Simulation summary

Crystal, Space group, Method, Formation enthalpy [eV per atom]
Ca3Bi2Se6, R-3m, r2SCAN+rVV10, -1.46
LaCuTeS, P21/c, r2SCANh, -1.58
NdS₃Sm, No. 62, HSE06, -2.33
CuN₄Ti₆, No. 63, r²SCAN, -1.52
Ga2TiO5, Cmcm, HSE06, -2.39
mullite-type Mn₂O₅Y, -, r²SCAN, -2.73
InTa₄, No. 12, r²SCAN, 0.04
ordered Ba₀.₅Ca₀.₅CO₃, No. 150, r2SCAN+rVV10, -2.49
La₃Mg₃Ru₂, No. 123, r²SCAN, -0.12
SbTbZr, No. 139, r2SCAN+rVV10, -0.96
HfSe₆Ta₂, No. 12, rev-vdW-DF2, -0.96
Zn8AlSi7Sb16, I-4, HSEsol, -0.03
fcc Cu, -, r²SCAN, 0.00
CeCsS₂, No. 166, r²SCAN, -2.13
half-Heusler BiNiYb, -, r2SCAN+rVV10, -0.56
Ni₅Pt₆Sn, No. 71, r²SCAN, -0.18